DFT results

## Pb<sub>3</sub>IrO<sub>7</sub> in Cmcm
r2SCAN results
EFG V<sub>zz</sub> (Ir): -11.9 ×10²¹ V/m²
(V<sub>xx</sub> − V<sub>yy</sub>)/V<sub>zz</sub> at the Ir site: 0.09
Ir quadrupolar coupling magnitude: 235 MHz
highest Ir NQR frequency: 118 MHz

## CrZn<sub>2</sub>Ga in P4/mmm
r2SCAN + SOC results
Cr orbital magnetic moment (spin quantization axis along a): -0.018 μ_B
orbital moment μ<sub>L</sub> of Cr for b-axis magnetisation: -0.016 μ_B

## Zn<sub>2</sub>MoO<sub>4</sub>(TeO<sub>3</sub>) in P2<sub>1</sub>
r2SCAN results
electron-polaron mass m<sub>pol</sub>: 7.7 m0

## Hg<sub>3</sub>HfS<sub>2</sub>Cl<sub>6</sub> in P2<sub>1</sub>/c
r2SCAN+rVV10 results
EFG V<sub>zz</sub> (Hf): 4.53 ×10²¹ V/m²
Hf quadrupolar coupling magnitude: 369 MHz
highest Hf NQR frequency: 78.0 MHz

## KHg2RuCl8 in P-1
r2SCAN+rVV10 results
EFG V<sub>zz</sub> (Hg): -10.1 ×10²¹ V/m²
(V<sub>xx</sub> − V<sub>yy</sub>)/V<sub>zz</sub> at the Hg site: 0.86

## vertical PtTeS/platinum ditelluride heterostructure of monolayers
r2SCAN+rVV10 with HSE06 band edges results
remark: unreliable, as it has next to no gap; this method missed its lab check
ΔE<sub>c</sub> (PtTeS relative to PtTe<sub>2</sub>): -0.562 eV

## Ti<sub>2</sub>MnCoIr<sub>2</sub>Ga<sub>2</sub> in P-4m2
r2SCAN + SOC results
orbital magnetic moment of titanium with spins along c: -0.010 μ_B
orbital magnetic moment of manganese with spins along c: 0.044 μ_B
orbital magnetic moment of cobalt with spins along c: 0.032 μ_B
Ti orbital magnetic moment (spin quantization axis along a): -0.016 μ_B
Mn orbital magnetic moment (spin quantization axis along a): 0.035 μ_B
Co orbital magnetic moment (spin quantization axis along a): 0.035 μ_B

## Ba3AsS in P21/m
r2SCAN+rVV10 results
mean atomic volume: 39.0 A^3/atom

## Pd<sub>2</sub>PtGa<sub>2</sub> in Cmc2<sub>1</sub>
r2SCAN results
EFG V<sub>zz</sub> (Pt): 8.73 ×10²¹ V/m²
(V<sub>xx</sub> − V<sub>yy</sub>)/V<sub>zz</sub> at the Pt site: 0.66

## CeTcIrSi<sub>2</sub> in I-4m2, Ir-193 Mossbauer data
r2SCAN results
Mössbauer quadrupole splitting of iridium: 2.56 mm/s
EFG V<sub>zz</sub> (Ir): 16.6 ×10²¹ V/m²
(V<sub>xx</sub> − V<sub>yy</sub>)/V<sub>zz</sub> at the Ir site: 0.00

## Fe<sub>2</sub>Pd<sub>2</sub>Pt<sub>5</sub> in C2/m
r2SCAN + SOC results
magnetic anisotropy energy density: 0.57 MJ/m³
MAE: 0.24 meV per magnetic atom
μ₀H_a: 1.8 T
dimensionless magnetic hardness (κ): 1.06
upper limit of the energy product: 126 kJ/m³

## ordered YTiGe<sub>0.5</sub>Si<sub>0.5</sub> in P4mm
r2SCAN results
Ge quadrupolar coupling magnitude: 9.30 MHz
highest Ge NQR frequency: 1.55 MHz
EFG V<sub>zz</sub> (Si): 0.60 ×10²¹ V/m²
(V<sub>xx</sub> − V<sub>yy</sub>)/V<sub>zz</sub> at the Si site: 0.00

## NiIr2Pt in P4mm
r2SCAN + SOC results
magnetic anisotropy energy density: -4.38 MJ/m³
MAE: -1.5 meV per magnetic atom

## CrBr<sub>2</sub>F<sub>2</sub> in Cmmm
r2SCAN + SOC results
magnetic anisotropy energy density: 0.55 MJ/m³
MAE: 0.34 meV per magnetic atom

## Au<sub>4</sub>BiSb in F-43m, Au-197 Mossbauer data
r2SCAN results
Mössbauer quadrupole splitting of gold: -2.96 mm/s
EFG V<sub>zz</sub> (Au): -27.9 ×10²¹ V/m²
(V<sub>xx</sub> − V<sub>yy</sub>)/V<sub>zz</sub> at the Au site: 0.00

## strontium titanate in R-3c, Cl<sub>O</sub> defect, in the growth that favours it most
r2SCAN with HSE06 band edges results
remark: further charges may be stable; By its imaginary polar vibration the perfect crystal would distort at 0 K, and these numbers are for the undistorted form
formation energy for E<sub>F</sub> in the middle of the band gap: 0.83 eV